With rev-vdW-DF2, we obtain for orthorhombic CuKCs3Cl5 [Imm2] an energy of formation of -1.81 eV per atom.